First-principles data

We ran rev-vdW-DF2 on BaBeSi (P4/nmm) and found that its theoretical bandgap is 0.00 eV.
We ran r2SCAN+rVV10 on the (210) surface of orthorhombic BeSiN2 (Pna21) and found that its surface formation energy is 2.94 J/m^2.
When rhombohedral Ti2V3C5 (No. 166) (spin-orbit: if heavy) is calculated with linear response in r2SCAN, the EPC constant λ is 0.93.
We ran r2SCAN meta-GGA on a (010) slab of orthorhombic InAlF4 (No. 74) (remark: may be polar) and found that its surface formation energy is 1.58 J/m^2.
We ran r2SCAN meta-GGA on cubic Sc3TiN4 (No. 221) (spin-orbit: if heavy) and found that its minimum over directions of the phonon-limited resistivity ρ at 300 K (r2SCAN, with SOC correction if any) is 28.30 μΩ·cm, its r2SCAN electrical resistivity anisotropy ratio (max/min, including any SOC correction) is 1.00, its electron-phonon resistivity at 77 K in the Ziman approximation is 2.24 μΩ·cm, its d ln ρe-ph/dT at T = 300 K (r2SCAN, SOC-corrected where applicable) is 0.436 % per K, its Drude relaxation time at 300 K (r2SCAN, with any spin-orbit correction) is 8.8 fs and its bare plasma frequency from the r2SCAN functional, after any correction for spin-orbit effects is 4.43 eV.
We ran r2SCAN+rVV10 on zinc blende beryllium monoxide (temperature: 300, grain: 2) and found that its r2SCAN Boltzmann-transport lattice thermal conductivity κl along the best-conducting direction at 300 K is 470.51 W/m·K, its Tr(κL)/3 of the isotopically pure material at 300 K (BTE, r2SCAN functional) is 480.67 W/m·K, its 4ph scattering rate Γ_4ph normalised by the total rate for heat-carrying modes at 300 K (BTE with r2SCAN force constants) is 5.0 %, its thermal-conductivity-weighted median phonon mean free path at 300 K from r2SCAN BTE calculations is 116.4 nm, its BTE-calculated LTC along the a axis at 300 K using r2SCAN is 470.51 W/m·K and its κph(300 K) parallel to b from the Peierls–Boltzmann equation at the r²SCAN level is 470.51 W/m·K. Experimentally, BeO (bromellite, P63mc) has a thermal conductivity of 370 W/(m K) (in the basal plane).
When KCuFe(PO4)2 (P21/c) is calculated with r2SCAN+U, the theoretical density is 3.57 g/cm3 and the ΔE vs. competing phases is -11 meV/atom.
We ran Boltzmann equation in PET-MAD, on a structure that the potential relaxed and DFT didn't, with Al's mass set to 69.7 on monoclinic KAlSi7P2 (No. 11) (temperature: 300, mass of: Al, mass: 69.7) and found that its average κL at 300 K (MLIP, BTE, one element's mass modified) is 11.11 W/m·K, its phonon thermal conductivity κph in the best heat-conducting direction at 300 K with the mass of one atomic species altered (Boltzmann transport, machine learning interatomic potential) is 16.74 W/m·K, its Boltzmann-transport lattice thermal conductivity κl along the poorest-conducting direction at 300 K from a machine-learned force field after mass substitution on one element is 4.35 W/m·K, its κ_lat anisotropy (max/min) at 300 K from the phonon BTE using an ML potential, with mass substitution on one element is 3.85, its average isotopically pure lattice thermal conductivity at 300 K (BTE, machine-learning potential, atomic mass of one element changed) is 11.43 W/m·K and its phonon ⟨Γ/ω⟩ at 300 K (MLIP, BTE, modified mass for one element) is 0.56 %.
We ran r2SCAN meta-GGA on orthorhombic CdZnO2 (No. 26) and found that its formation energy is -1.40 eV atom⁻¹.
We ran r2SCAN meta-GGA on AgNbO3 (C2/m) and found that its theoretical density is 5.80 g/cm3, its ΔE vs. competing phases is -19 meV/atom and its E_coh is 5.66 eV atom⁻¹. When AgNbO3 (phase not stated) is measured, the density is 6.8 g/cm³ (theoretical (X-ray) density).
When triclinic GaVO4 (gallium orthovanadate) (No. 2) is calculated with r2SCAN+U, the shear modulus of elasticity is 49 GPa and the Young's modulus of elasticity is 128 GPa.
We ran Boltzmann equation in r2SCAN+U on monoclinic V2SiB2O10 (No. 5) (temperature: 300) and found that its mean phonon thermal conductivity κph at 300 K calculated using r2SCAN with a Hubbard U correction is 3.10 W/m·K, its lattice thermal conductivity along the least conductive direction at 300 K (BTE, r2SCAN+U) is 2.25 W/m·K, its r2SCAN+U Boltzmann-transport phonon thermal conductivity anisotropy factor (highest/lowest direction) at T = 300 K is 1.66, its mean phonon Γ/ω at 300 K (r2SCAN+U BTE) is 6.30 % and its relative contribution of phonon coherences to the lattice thermal conductivity at 300 K (BTE, r2SCAN+U) is 36.08 %.
When orthorhombic Y2WO6 (yttrium oxytungstate) (No. 60) is calculated with HSE06 hybrid DFT, the theoretical bandgap is 3.80 eV.
When rhombohedral NF3 (trifluoramine) (No. 160) is calculated with r2SCAN+rVV10, the formation energy is -0.56 eV atom⁻¹.
We ran r2SCAN+rVV10 on TlGaTe2 (I4/mcm) and found that its formation energy is -0.44 eV atom⁻¹.
We ran r2SCAN meta-GGA on ScIrSe3 (P21/c) (no spin) and found that its V/N is 20.7 Å³/atom.
We ran r2SCAN+U on a (11-26) slab of rhombohedral ZnMnTi2O6 (No. 146) and found that its surface formation energy is 1.36 J/m^2.
We ran r2SCAN meta-GGA on cubic ScMgRuSb (No. 216) and found that its formation energy is -0.39 eV atom⁻¹.
When tetragonal Sr2LaBiAlO4 (No. 129) (wavelength: 633, thickness: 10) is calculated with DFT (PBEsol), the lowest plasma energy Ep over electric-field directions is 0.01 eV, the intermediate-to-maximum principal plasma frequency ratio is 1, the transparency bandwidth above the lowest plasmon energy is 0.84 eV, the R(633 nm) is 11 %, the Q_LSP (−ε′/ε″) at 633 nm is 0.00 and the color coordinate L* is 43.
When rhombohedral Sr4Be2Al6O3(BO3)8 (No. 155) is calculated with r2SCAN meta-GGA, the formation energy is -3.01 eV atom⁻¹.
We ran r2SCAN meta-GGA on monoclinic AgBi3O6 (No. 14) and found that its V/N is 15.7 Å³/atom.
We ran HSE06+D3 on trigonal Pt2Se3S (No. 164) and found that its theoretical density is 9.78 g/cm3 and its ΔE vs. competing phases is 12 meV/atom.
When hexagonal Laves phase CaMg2 is calculated with phonons alone in r2SCAN, at 300 K, the r2SCAN electron mean free path at 300 K is 15.2 nm.
When triclinic InGa7O12 (No. 2) is calculated with HSE06 hybrid DFT, the formation energy is -1.91 eV atom⁻¹.